{"formula": "La2O3(0001) (hexagonal phase, clean surface)", "case": "surface O atom (bonded to 4 La; 1.1 Å below the adsorbate-free surface's top heavy atom) beside reacted H2S (split into SH (on La) and H (on O)), coverage 0.83 per nm²", "xc": "r²SCAN+rVV10", "remark": "other products may be lower", "smallest bond length d(O–La) [angstrom]": 2.37, "max. O-La bond distance [angstrom]": 2.42}